r2SCAN meta-GGA gives ScTi2Ga2 in P4/mbm, No. 127 a Sc 3d orbital occupancy per atom of 1.8, a DOS-weighted average of E − E_F over occupied Sc 3d states of -1.20 eV, a Ti 3d orbital occupancy per atom of 2.9, a DOS-weighted average of E − E_F over occupied Ti 3d states of -1.18 eV, a Ga 4s orbital occupancy per atom of 1.2 and a DOS-weighted average of E − E_F over occupied Ga 4s states of -6.63 eV.

r2SCAN meta-GGA gives Fr3(B12H12)Br in R-3m, No. 166 a B 2p orbital occupancy per atom of 2.4, a H 1s orbital occupancy per atom of 1.0, a H 1s-band center vs. VBM (occupied states) of -3.00 eV, a Br 4p orbital occupancy per atom of 5.8 and a Br 4p-band center vs. VBM (occupied states) of -0.26 eV.